When a neutral vacant Ga site (Va<sub>Ga</sub>) (site 2 of 2) in ordered Ga<sub>0.75</sub>Al<sub>0.25</sub>Sb [C222<sub>1</sub>, no. 20] (32-atom cell, from the pure elements) is calculated with hybrid DFT (HSE06) (remark: doubtful: it includes the strain energy of another functional's geometry), the formation energy E<sub>f</sub> is 3.20 eV.

We ran MACE-MPA-0 (machine-learned potential) on a neutral vacant Ba site (Va<sub>Ba</sub>) in BaAlSnH [P3m1, no. 156] (36-atom cell, from the pure elements) and found that its formation energy E<sub>f</sub> is 2.98 eV.

We ran DFT-PBEsol on Pd<sub>13</sub>Sn<sub>2</sub>(001) [P-1, no. 2] (15.4 Å film) and found that its D(E) averaged from about 0.2 eV below to about 0.2 eV above E<sub>F</sub> is 1.089 states/eV per atom.

We ran DFT (r2SCAN) on a neutral Mo-on-Se antisite defect (Mo<sub>Se</sub>) (site 8 of 8) in TaWMo<sub>2</sub>Se<sub>8</sub> [Cm, no. 8] (24-atom cell) and found that its D(E) averaged from about 0.4 eV below to about 0.4 eV above E<sub>F</sub> is 0.101 states/eV per atom.